DFT results

MACE-MPA-0+D3(BJ) (machine-learned potential) gives CsRbGeBr4 (I4mm) (+1% biaxial strain in the (110) plane) an energy relative to the unstrained cell of 0.648 meV/atom and a mean in-plane stress, positive in tension of 0.265 GPa.